Simulation summary

A pair made of S on the O site and W on the Hf site (SO–WHf) in monoclinic hafnium(IV) oxide (P21/c, No. 14) (charge +1, spin 1/2, on the O site with 4 Hf at a mean 2.20 Å, about C1 symmetry, nucleus: Hf with 7 O at 2.03 to 2.24 Å, 3.23 Å from the atom with the most spin) was studied in HSE06 (remark: hardly checked against measurements for such a metal; the isotropic part lacks core polarization), where its ¹⁷⁷Hf isotropic hyperfine parameter a_iso equals 9.84 MHz and its dipolar ¹⁷⁷Hf hyperfine coupling constant T (A∥ = a_iso + 2T) equals 0.51 MHz.
Within HSE06, interstitial N (N_i) in monoclinic indium gallium zinc oxide (P2/m, No. 10) (Ga and Zn ordered in rows, charge 0, spin 1/2, about Cs symmetry, nucleus: O with 1 N at 1.34 Å and 2 In at 2.15 Å, 1.34 Å from the atom with the most spin) is found to have a ¹⁷O principal hyperfine coupling constant (smallest in magnitude) of 15.9 MHz, a ¹⁷O principal hyperfine coupling constant (middle by magnitude) of 18.4 MHz, an oxygen-17 hyperfine interaction tensor eigenvalue farthest from zero of -86.7 MHz and an A_iso^core(¹⁷O) of 26.8 MHz.
The etch step CHF3(g) → CHF2 (on 1 La and 1 O) + F (on 3 La), with the surface's La-O formed (CHF3 breaking its C-F bond) on bare hexagonal La2O3(0001) (1.20 nm² cell) was studied in r2SCAN+rVV10, where its ZPE correction to the activation energy from the adsorbed state equals -0.07 eV, its zero-point vibrational energy (ZPVE) contribution to the transition state energy relative to isolated reactants equals -0.04 eV, its ZPE correction to the reactant adsorption energy equals 0.03 eV and its zero-point energy difference, product minus isolated reactants equals 0.03 eV.
Within r2SCAN-D4/SMD//B3LYP-D4, the reaction of Si(OH)(NH2)3 with H2O2 in water to give NH3 and Si(OH)(NH2)2(OOH) (undissociated species, c = 1 mol/L, pure H2O as implicit solvent only) (remark: checked against only a few measurements) is found to have a change in Gibbs energy on reaction at 25 °C of -37.2 kJ mol⁻¹.
Within r2SCAN, a Zn atom (bonded to 4 O and 1 H; to 4 O without the defect; 2.24 Å from the defect) at interstitial H (charge -1; as H on metal; nearest metals Zn at 1.7 Å, Ga at 1.8 Å, Zn at 2.2 Å, Zn at 3.0 Å and Zn at 3.1 Å) in amorphous oxide of Ga and Zn in the atomic ratio 1:5 (remark: not checked against measurements; a learned potential made the glass; usually not the lowest form at this charge; without the cell's charged background, about 0.2 eV higher per unit of positive charge; with the core hole its sign may differ) is found to have an initial-state chemical shift of the Zn 1s binding energy from its mean in the defect-free film of -0.11 eV and an initial-state Zn 1s core-level shift (CLS) from the same atom's binding energy in the pristine structure of 0.06 eV.
The reaction Se-Se + CH3OH → Se-OCH3 + H-Se of one molecule with one Se-Se bond in amorphous GeSe2 (at one 2.34 Å bond picked as typical, with the attacked Se bonded to 1 Se and 1 Ge, and the leaving Se to 1 Se and 1 Ge at an angle of 98° to the bond) was studied in r2SCAN+rVV10 (remark: this method missed its lab check on reaction energies; a learned potential made the glass; counted from a lower form of the glass), where its reaction Gibbs energy at 25 °C and 1 bar partial pressure of each gas equals 1.46 eV, its reaction Gibbs energy at 400 °C and 1 bar partial pressure of each gas equals 2.10 eV and its reaction Gibbs energy at 900 °C and 1 bar partial pressure of each gas equals 2.88 eV.
Within PBE0-D3(BJ) on r2SCAN+rVV10 geometries, one H2 molecule in amorphous phase of Ta3N5 (guest in the most stable position of one cell, its centre 2.48 Å from the nearest atom of the empty glass, nearest guest–host pair H–N at 2.41 Å) (remark: not checked against measurements; a learned potential made the glass; for the intact gas, which may also react with the glass) is found to have a binding energy of the dissolved species in the host (free gas as zero, negative if bound) of 0.12 eV.
An In atom (bonded to 6 O; 3.98 Å from the defect) at an O vacancy (charge +2; the missing O was bonded to 4 In; nearest metals In at 2.2 Å, In at 2.5 Å, In at 2.5 Å, In at 2.6 Å and In at 3.1 Å) in a-In–Ga–Zn–O with cation ratio In:Ga:Zn = 4:1:1 was studied in r2SCAN (remark: such values missed their lab check, which had only other elements; a learned potential made the glass), where its C_Q (e²qQ/h) of ¹¹⁵In equals -289 MHz and its asymmetry parameter of the nuclear quadrupole interaction equals 0.80.
Within r2SCAN+rVV10, Y-doped zinc-blende ZnO (12.5% of cation sites) with 6.25% compensating cation vacancies (fully relaxed, single Zn39Y6O48 SQS) is found to have an ECN(Zn) of 4.0, a mean interatomic distance from Zn to its bonded neighbors of 1.968 angstrom, an ECN(Y) of 4.5, a mean interatomic distance from Y to its bonded neighbors of 2.216 angstrom, an ECN(O) of 3.6 and a mean interatomic distance from O to its bonded neighbors of 1.986 angstrom.
A C atom (in C2H5Zn; bonded to 2 H, C and Zn) of the adsorbed product of the step O-H* + ZnEt2 → O-ZnEt* + C2H6 on hydroxylated rutile SnO2(110) with 4.7 terminal and 4.7 bridging OH per nm² (0.78 nm⁻² coverage) was studied in PBEsol ΔSCF on r2SCAN+rVV10 geometries (remark: not checked against measurements; the product may have lower forms), where its C 1s BE shift from C bonded to 2 H, C and Zn in gaseous ZnEt2 equals -0.67 eV.
Within LC-ωPBE-D3(BJ)/SMD//B3LYP-D4, the aqueous cleavage of the Si-N bond of Si(OH)3-NHSiH3 (a cluster model of silicon nitride) by F⁻ (6 further explicit waters, etchant at 1 mol/L, associative path) (remark: this method missed its lab check; in ωB97M-V/SMD it lies below a neighboring minimum, so is no barrier from that side) is found to have a relative Gibbs energy of the third transition state (hydrogen transfer, 25 °C, separated reactants = 0) of 38.0 kJ mol⁻¹ and a relative Gibbs energy of TS4 (Si-N bond breaking, 25 °C, separated reactants set to zero) of 31.3 kJ mol⁻¹.
Within HSE06, a pair made of Be on the Ga site and In on the Ga site (BeGa–InGa) in beta-gallium sesquioxide (charge 0, spin 1/2, on the Ga site with 4 O at a mean 1.84 Å and the Ga site with 6 O at a mean 2.00 Å, about C1 symmetry, nucleus: O with 3 Ga at 1.85 to 1.94 Å, 2.77 Å from the atom with the most spin) is found to have a ¹⁷O principal hyperfine coupling constant (smallest in magnitude) of 0.33 MHz, a ¹⁷O principal hyperfine coupling constant (middle by magnitude) of 0.44 MHz, an oxygen-17 hyperfine interaction tensor eigenvalue farthest from zero of -11.4 MHz and an A_iso^core(¹⁷O) of 2.93 MHz.
O diffusion along the Σ17 (530)[001] symmetric tilt grain boundary in bcc Mo was studied in PBEsol (remark: the same calculation in r2SCAN missed its lab check), where its diffusion activation energy along [001], including any defect formation equals 1.13 eV and its diffusion activation energy along [3-50], including any defect formation equals 1.31 eV.
A surface Cu atom (bonded to 8 Cu, and to B and Cl of the adsorbate; 0.1 Å above the adsorbate-free surface's top heavy atom; one of 2 alike) beside intact adsorbed BCl3 on adsorbate-free Cu(100) (0.99 nm⁻² coverage) was studied in r2SCAN ΔSCF on r2SCAN+rVV10 geometries (remark: its lab check passed, but had no case like this), where its Cu 2p3/2 binding energy (referenced to the Fermi level, calibrated to one measured line) equals 932.77 eV, its Cu 2p3/2 binding energy shift relative to the substrate peak equals -0.03 eV, its initial-state Cu 2p3/2 chemical shift referenced to the substrate signal equals -0.04 eV and its final-state component of the Cu 2p3/2 CLS (referenced to the substrate line) equals 0.01 eV.
The etch step HBr(g) → Br (on 1 Al) + H (on 1 O), with the surface's O-Al and O-Al parted (HBr splitting its H-Br bond, starting over Al and O) on amorphous Al2O3 with 7.2 × 10¹⁴ F atoms/cm² (cell area 1.11 nm²) was studied in transition-state theory on r2SCAN+rVV10 (remark: not checked against measurements; a lower path may exist; a surface atom is also pulled from its site; one patch of a glass that a learned potential made; the surface is metastable, as it has a lower form), where its log10(r/s⁻¹) for barrier crossing per vacant site from the gas at 1 Torr and 600 °C equals 4.3, its log10(k/s⁻¹) for barrier crossing from the adsorbed state at 25 °C equals 7.1, its log10(k/s⁻¹) for barrier crossing from the adsorbed state at 250 °C equals 9.6 and its log10(k/s⁻¹) for barrier crossing from the adsorbed state at 600 °C equals 11.0.
The etch step *ZrF4 + HF(g) → *ZrF4-F + H (on 1 O) (HF splitting its H-F bond) on fluorinated monoclinic ZrO2(-111) carrying 18.0 F per square nanometre (r(Zr–O) 1.97, 1.99 and 2.24 Å, r(Zr–F) 2.02, 2.07, 2.16 and 2.36 Å in the initial state, 1.33 nm² cell) was studied in HSE06-D3(BJ)//r2SCAN+rVV10 (remark: not checked against measurements; an adsorbed atom ends beneath the surface; other bonds change too; the surface is metastable, as it has a lower form), where its lowest-energy-product ΔE for the same dissociation, from separated reactants, bonding may differ from the equation equals 0.17 eV.
the wet-etch step in which aqueous OH⁻ breaks the Ge-O bond of the GeO2 cluster model Ge(OGeH3)2(OH)-OGeH3 (3 extra explicit H2O, [etchant] = 1 M, associative pathway) was studied in PBE0-D3(BJ)/SMD//B3LYP-D4 (remark: this method missed its lab check), where its ΔG‡ at 25 °C (maximum rise in G from the reactants or any prior minimum) equals 45.6 kJ mol⁻¹ and its log10 k (Eyring, per bond, k in s⁻¹, 25 °C, 1 M etchant) equals 4.8.
TaCl5* on Al3Ta(110) (Al-terminated) with 17.9 Ta per nm² pre-adsorbed (supercell area of 1.4 nm²) was studied in r2SCAN+rVV10//rev-vdW-DF2 (remark: the same calculation in rev-vdW-DF2 missed its lab check on clean surfaces; an adsorbed state may be short-lived; it may split as it lands), where its E_ads (negative if bound) equals -7.76 eV and its ΔΔE_ads vs. clean surface (positive = weaker binding) equals -5.19 eV.
Within RPBE//r2SCAN+rVV10, the etch step (*Ge)2(*GeH)Ge(SH) + HF(g) + H2O(g) → (*Ge)(*GeH)GeF(SH) + *GeH + H2O(g) (HF breaking the Ge-Ge back bond, with H2O as the proton's relay) on germanium (100)-(2×1) whose dimers each hold one SH and one hydrogen, with all SH on the same side of the row (site atom Ge initially bonded to S (2.26 Å) and three Ge (2.45, 2.46, 2.50 Å), 1.28 nm² supercell) (remark: not checked against measurements) is found to have a co-adsorption energy of both molecules before reaction (negative if bound) of -0.42 eV, a reaction energy at infinite separation of both reactants and products of 0.83 eV, a lowest reaction energy found among the sites, separated reactants to separated products of 0.66 eV and a reaction energy with products still adsorbed, relative to the separated reactants of 0.84 eV.
Within ωB97M-V//ωB97X-D3(BJ), the gas-phase abstraction Cu(P(CH3)3)Cp + H → Cu(P(CH2)(CH3)2)Cp + H2 (remark: this method missed its lab check on activation energies) is found to have a doublet TS enthalpy relative to isolated reactants (T = 298 K) of 35.9 kJ mol⁻¹.
Within PBEsol, a 3-atom Sb cluster on TiN(111), with a full layer of O in the places of the next N (lowest form found, unreacted with the surface) (remark: the same calculation in r2SCAN+rVV10 missed its lab check; an idealized termination) is found to have a per-atom dissociation energy of the supported cluster into isolated adatoms of 1.45 eV, a detachment energy of one atom to an isolated adatom of 2.47 eV and a per-atom atomisation energy of the adsorbed cluster into gas-phase atoms, leaving the clean slab of 2.48 eV.
Within r2SCAN, polar orthorhombic (Pca21) HfO2 with Ti on 12.5% of the cation sites ((001) film at -2% biaxial strain, one quasi-random Hf28Ti4O64 cell, uniform polarization reversal through the tetragonal structure) (remark: the same calculation in r2SCAN+rVV10 missed its lab check; the tetragonal structure is distorted; real films switch at far lower fields) is found to have a theoretical intrinsic coercivity from the steepest slope of the polarization-reversal path, forward of 14.4 MV/cm and an E_c,int from the path's maximum slope, backward direction of 24.8 MV/cm.
Within CCSD(T)//ωB97X-D3(BJ), the gas-phase dissociative electron attachment e⁻ + VH(vinyl)3 → VH(vinyl)2⁻ (rearranged) + C2H3 (remark: not checked against measurements; some of this molecule's thresholds have a large triples correction) is found to have a thermochemical threshold at 0 K of 1.43 eV.
InSb:Hg (F-43m, N_Hg = 4.5×10²⁰ cm⁻³, 3.12% of In sites) (periodic dopant array, charge state q = 0, cell fixed to the undoped r2SCAN+rVV10 lattice, no SOC) was studied in LAK on r2SCAN geometries (remark: not checked against measurements), where its number of valence-band holes per acceptor equals 1.